DFT results

r2SCAN predicts that Ca$_{3}$Cd$_{2}$Se$_{4}$Te [Cm] has an average distance from Ca to its 6 nearest neighbors of 2.995 Å and an average distance from Cd to its 6 nearest neighbors of 2.968 Å.
r2SCAN predicts that SrCaSn$_{3}$O$_{8}$ [Cm] has an average distance from Ca to its 6 nearest neighbors of 2.433 Å and an average distance from Sr to its 6 nearest neighbors of 2.506 Å.